DFT results

formula, symmetry, case, functional, calculated bandgap [eV]
Si3GeO8, Pmmm, +1% uniaxial strain along [100], PBE0@PBE, 6.8
InGaAlP3, P3m1, -, HSEsol, 1.9